Q: What does r2SCAN+rVV10 give for Heusler MnPd₂Sb [Fm3̄m, #225] (+0.8% axial strain in the [001] direction)?
A: The magnetic moment is 1.1 μB/atom.
Experimentally, unstrained MnPd2Sb (L2_1 Heusler, Fm-3m) has a saturation moment per atom of 1.1 μB.

Q: What does optB88-vdW give for TaSn₂S₄Se₂ [P3̄m1, #164] (remark: doubtful: it includes the strain energy of another functional's geometry)?
A: The formation energy is -0.7 eV/atom.

Task: estimate the r²SCAN result for BaPt5 [P6/mmm] (-1% biaxial strain in the (0001) plane).
Answer: volume 19 Å³/atom

Q: What does GGA-PBE give for LuH₂Cl [P6/mmm, #191]?
A: The shear modulus (Hill average) is 29.22 GPa, the Young's modulus (Hill average) is 75.65 GPa, the elastic constant C11 is 125.0 GPa, the elastic constant C12 is 34.71 GPa, the elastic constant C13 is 0.61 GPa and the elastic constant C33 is 241.3 GPa.

Q: What does HSE06@PBE give for Ba₂ZnSb₂ [Ibam, #72] (+1% equibiaxial strain in (001))?
A: The calculated band gap is 0.8 eV.

Task: estimate the rev-vdW-DF2 result for Pb₄S₂SeTe [Pmm2, #25] (under 4 GPa).
Answer: volume 26 Å³/atom

Task: estimate the PET-OMat-S (machine-learned potential) result for L12 PtNi₃ [Pm3̄m, #221].
Answer: lowest optical phonon at the zone centre (negative if imaginary) 152.8 cm⁻¹

Task: estimate the DFT-LDA result for Co₂NiSn [F4̄3m, #216].
Answer: density of states within about 0.2 eV of the Fermi level 1.578 states/eV per atom, mean Fermi velocity 1.740 10⁵ m/s, spin polarisation near the Fermi level -64.49 % and largest spin moment on one atom 1.254 μB